First-principles data

crystal	symmetry	case	theory	remark	result	experiment
Y2O(CN2)2	C2/c, no. 15	T = 300 K	r2SCAN	-	median free path (heat carriers) 29 nm; median speed (heat carriers) 3.4 km/s; median lifetime (heat carriers) 7.0 ps	-
MoO2Br2	Cc, no. 9	valence-band holes	HSE06 + SOC	-	Seebeck coefficient at 600 K (doping 1e+18 per cm³) 701 μV/K; Seebeck coefficient at 600 K (doping 1e+19 per cm³) 503 μV/K; Seebeck coefficient at 600 K (doping 1e+20 per cm³) 310 μV/K; Seebeck coefficient at 600 K (doping 1e+21 per cm³) 141 μV/K	-
SrCa3Hf4O12	Pm	electrons	HSE06 + SOC	-	Seebeck coefficient at 300 K (doping 1e+18 per cm³) -481 μV/K; Seebeck coefficient at 300 K (doping 1e+19 per cm³) -286 μV/K; Seebeck coefficient at 300 K (doping 1e+20 per cm³) -124 μV/K; Seebeck coefficient at 300 K (doping 1e+21 per cm³) -53 μV/K	-
TiO2-II	-	-	r2SCAN	-	electronic permittivity 6.69; ionic permittivity 58.1; refractive index 2.59; birefringence 0.251; reflectance below the gap 0.196; electronic polarisability 4.79 Å³ per formula unit	TiO2 (phase not stated): refractive index = 2.586; TiO2 (rutile, P42/mnm): electronic permittivity = 7.3 (square of refractive index), size of the birefringence = 0.287 (visible)
KNa2P3O9	P-1	-	r2SCAN	without LO-TO splitting	highest zone-center phonon 1310 cm⁻¹	-
ordered Mg2Sn0.5Ge0.5	R-3m, no. 166	negative charge carriers (e⁻)	r2SCAN + SOC	The undoped crystal's own electrons and holes change the coefficient by 10 μV/K or more up to 10¹⁹ per cm³ at 300 K, up to 10¹⁹ at 600 K and up to 10²⁰ at 900 K, and the second set's often at heavier doping and lower temperature too. Those values hang on the gap, and on giving electrons and holes the same relaxation time. r2SCAN usually makes a gap too narrow. HSE06 gives these bands a gap of 0.13 eV	highest power factor over relaxation time (300 K) 17 ×10¹⁰ W/(m K² s); highest power factor over relaxation time (600 K) 61 ×10¹⁰ W/(m K² s); highest power factor over relaxation time (900 K) 120 ×10¹⁰ W/(m K² s)	-
ScAu4	I4/m	-	r2SCAN	-	phonon-limited resistivity at 300 K 11.0 μΩ cm	-
Zr5Ir3	P63/mcm, no. 193	-	r2SCAN	-	rms displacement at 298 K (Zr, c) 0.073 Å; rms displacement at 298 K (Zr, perpendicular to c) 0.082 Å; rms displacement at 298 K (Ir, c) 0.091 Å; rms displacement at 298 K (Ir, perpendicular to c) 0.073 Å	-
Rb2GeS3	C2/m, no. 12	T = 300 K	r2SCAN+rVV10	-	median free path (heat carriers) 6.7 nm; median speed (heat carriers) 1.8 km/s; median lifetime (heat carriers) 3.5 ps	-
Dy(SeO3)Cl	Pnma, no. 62	T = 600 K	r2SCAN	-	cubic forces at classical thermal displacements percent of harmonic 22; four phonon percent of heat carrying phonons scattering 33; tunnelling percent of conductivity 30	-
Pb4ZrTi3O12	I4mm, no. 107	-	r2SCAN	-	highest phonon frequency 859 cm-1; highest longitudinal phonon frequency at gamma 835 cm-1; mean phonon frequency 300 cm-1; Debye temperature of the mean phonon frequency 576 K; widest phonon gap 44 cm-1; zero point energy 55.8 meV/atom	-
Ba2CdAs2	Cmc21	electrons	HSE06 + SOC	-	Seebeck coefficient at 300 K (doping 1e+18 per cm³) -270 μV/K; Seebeck coefficient at 300 K (doping 1e+19 per cm³) -106 μV/K; Seebeck coefficient at 300 K (doping 1e+20 per cm³) -36 μV/K	-